First-principles data

interstitial F at the (110) twin boundary in MnP-type NiSi, one solute atom per 0.68 nm² by r²SCAN (remark: not checked against measurements) → ground-state-site segregation energy from an interstitial site in bulk NiSi (negative if energetically favourable) -0.85 eV